First-principles data

- SiO2 (amorphous, Si-CH3 surface density 4.1/nm²), reaction Ru(tmm)(CO)3 → Ru(tmm)(CO)2* + CO (Ru(tmm)(CO)3 = tricarbonyl(trimethylenemethane)ruthenium), A = 1.45 nm², P = 10 Pa: transition-state theory on ωB97M-V//r²SCAN+rVV10 (remark: r2SCAN+rVV10 missed its lab check on sticking probabilities; may include the release of crowding strain; one patch of a glass that a learned potential made; the saddle may be that of another motion; the slab may have a lower form) Arrhenius activation energy of the reaction from the adsorbed state at 250 °C 1.61 eV, log10[k(250 °C)/s⁻¹] for the adsorbed precursor state reacting -0.7, decadic logarithm of the reverse reaction rate constant, k in s⁻¹, at 250 °C 8.6, log10 of the reaction probability per surface collision at 250 °C -13.0
- clean Ru(0001) surface, reaction [C2H5O]* + Ru(dmbd)(CO)3 → [C2H5O]Ru(dmbd)(CO)2* + CO (Ru(dmbd)(CO)3 = tricarbonyl(2,3-dimethylbutadiene)ruthenium) at a full inhibitor layer of ethanol (bound by EtOH → C2H5O* + ½ H2; 5.7 per nm²), less one molecule per cell,, A = 1.57 nm², P = 10 Pa: transition-state theory on optB88-vdW//r²SCAN+rVV10 (remark: not checked against measurements; from a constrained structure, not a true saddle; the top may be a constrained point on the way into the layer; with estimated vibrations) Arrhenius activation energy of the reaction from the adsorbed state at 250 °C 1.20 eV, log10[k(250 °C)/s⁻¹] for the adsorbed precursor state reacting 0.5, decadic logarithm of the reverse reaction rate constant, k in s⁻¹, at 250 °C -3.4, log10 of the reaction probability per surface collision at 250 °C -13.8
- amorphous HfO2 with 6.7×10¹⁴ OH/cm², reaction O-H* + Ru(EtCp)2 → O-Ru(EtCp)* + EtCpH (Ru(EtCp)2 = bis(ethylcyclopentadienyl)ruthenium) at a full inhibitor layer of (dimethylamino)trimethylsilane (bound by SiMe3(NMe2) + H* → SiC3H9* + C2H7N; 2.5 per nm²), less one molecule per cell,, A = 1.19 nm², P = 10 Pa: transition-state theory on HSE06-D3(BJ)//r²SCAN+rVV10 (remark: not checked against measurements; from a constrained structure, not a true saddle; one patch of a glass that a learned potential made; with estimated vibrations) Arrhenius activation energy of the reaction from the adsorbed state at 250 °C 2.66 eV, log10[k(250 °C)/s⁻¹] for the adsorbed precursor state reacting -13.1, decadic logarithm of the reverse reaction rate constant, k in s⁻¹, at 250 °C 8.4, log10 of the reaction probability per surface collision at 250 °C -20.4
- amorphous Si3N4, surface groups: 4.3 NH2/nm² + 4.3 NH/nm², reaction N-H* + Ru(EtCp)(NC4H4) → N-Ru(EtCp)* + pyrrole (Ru(EtCp)(NC4H4) = (ethylcyclopentadienyl)(pyrrolyl)ruthenium), A = 1.16 nm², P = 10 Pa: transition-state theory on optB88-vdW//r²SCAN+rVV10 (remark: r2SCAN+rVV10 missed its lab check on sticking probabilities; its edge-sharing tetrahedra may be unusually reactive; one patch of a glass that a learned potential made; the slab has a lower form) Arrhenius activation energy of the reaction from the adsorbed state at 250 °C 1.07 eV, log10[k(250 °C)/s⁻¹] for the adsorbed precursor state reacting 1.9, decadic logarithm of the reverse reaction rate constant, k in s⁻¹, at 250 °C 13.0, log10 of the reaction probability per surface collision at 250 °C -11.9
- amorphous Al2O3 with 7.2 OH per nm², reaction [C6H6N]* + MoCl5 → Cl* + [C6H6N]MoCl4 at a full inhibitor layer of aniline (bound by aniline + OH* → C6H6N* + H2O; 4.5 per nm²), less one molecule per cell,, 1.11 nm² cell, gas at 10 Pa: transition-state theory on r²SCAN+rVV10 (remark: not checked against measurements; from a constrained structure, not a true saddle; one patch of a glass that a learned potential made; the slab has a lower form; with estimated vibrations) Arrhenius activation energy of the reaction from the adsorbed state at 400 °C 0.24 eV, log10(A / s⁻¹) for the reaction from the adsorbed state at 400 °C 10.3, log10[k(400 °C)/s⁻¹] for the adsorbed precursor state reacting 8.5, log10 of the reaction probability per surface collision at 400 °C -3.5
- clean W(110) surface, reaction Hf(NEtMe)4 → C12H31HfN4* + H* (by C-H scission; Hf(NEtMe)4 = tetrakis(ethylmethylamido)hafnium) at a full inhibitor layer of trimethoxy(propyl)silane (bound by Si(nPr)(OMe)3 → SiC5H13O2* + CH2O* + ½ H2; 2.0 per nm²), less one molecule per cell,, A = 1.48 nm², P = 10 Pa: transition-state theory on rev-vdW-DF2//r²SCAN+rVV10 (remark: not checked against measurements; an unconfirmed saddle; the reference layer relaxed to a lower form; with estimated vibrations) Arrhenius activation energy of the reaction from the adsorbed state at 250 °C 0.40 eV, log10[k(250 °C)/s⁻¹] for the adsorbed precursor state reacting 5.6, decadic logarithm of the reverse reaction rate constant, k in s⁻¹, at 250 °C 5.9, log10 of the reaction probability per surface collision at 250 °C -4.6
- clean TiN(100) surface, reaction Mo(NtBu)2(NMe2)2 → Mo(NtBu)2(NMe2)* + NMe2* (Mo(NtBu)2(NMe2)2 = bis(tert-butylimido)bis(dimethylamido)molybdenum) at a full inhibitor layer of acetic acid (bound by AcOH → C2H3O2* + ½ H2; 5.6 per nm²), less one molecule per cell,, A = 1.78 nm², P = 10 Pa: transition-state theory on rev-vdW-DF2//r²SCAN+rVV10 (remark: not checked against measurements; a structure isn't fully relaxed; from a constrained structure, not a true saddle; with estimated vibrations) Arrhenius activation energy of the reaction from the adsorbed state at 250 °C 2.09 eV, log10[k(250 °C)/s⁻¹] for the adsorbed precursor state reacting -11.6, decadic logarithm of the reverse reaction rate constant, k in s⁻¹, at 250 °C 3.7, log10 of the forward rate per site in s⁻¹ at 250 °C, ignoring the reverse reaction -19.2
- clean Mo(110) surface, reaction MoCl5 → MoCl4* + Cl* at a full inhibitor layer of pinacolborane (bound by HBpin → BC6H12O2* + ½ H2; 2.6 per nm²), A = 1.54 nm², P = 10 Pa: transition-state theory on r²SCAN+rVV10 (remark: not checked against measurements; an unconfirmed saddle; each molecule is taken to wait as the bound ion; the adsorbed precursor is ionized, so this holds only at about one per cell; with estimated vibrations) Arrhenius activation energy of the reaction from the adsorbed state at 400 °C 1.55 eV, log10(A / s⁻¹) for the reaction from the adsorbed state at 400 °C 12.0, log10[k(400 °C)/s⁻¹] for the adsorbed precursor state reacting 0.4, log10 of the forward rate per site in s⁻¹ at 400 °C, ignoring the reverse reaction 0.4
- Si(100)-(2×1), with one H on each dimer atom, reaction Si-H* + MoCl5 → Si-Cl* + MoHCl4, 1.18 nm² cell, gas at 10 Pa: transition-state theory on r²SCAN+rVV10 (remark: this method missed its lab check on sticking probabilities) Arrhenius activation energy of the reaction from the adsorbed state at 250 °C 0.68 eV, log10(A / s⁻¹) for the reaction from the adsorbed state at 250 °C 12.0, log10[k(250 °C)/s⁻¹] for the adsorbed precursor state reacting 5.5, decadic logarithm of the reverse reaction rate constant, k in s⁻¹, at 250 °C 7.3, log10 of the reaction probability per surface collision at 250 °C -4.9
- clean Cu(111) surface, reaction [C4H9O3P]H* + Hf(NEtMe)4 → [C4H9O3P]Hf(NEtMe)3* + HNEtMe (Hf(NEtMe)4 = tetrakis(ethylmethylamido)hafnium) at a full inhibitor layer of butylphosphonic acid (bound by BuPO3H2 → PC4H10O3* + ½ H2; 5.4 per nm²), less one molecule per cell,, A = 1.48 nm², P = 10 Pa: transition-state theory on rev-vdW-DF2//r²SCAN+rVV10 (remark: not checked against measurements; an unconfirmed saddle; the reference layer relaxed to a lower form; with estimated vibrations) Arrhenius activation energy of the reaction from the adsorbed state at 250 °C 1.79 eV, log10[k(250 °C)/s⁻¹] for the adsorbed precursor state reacting -6.3, log10 of the reaction probability per surface collision at 250 °C -22.6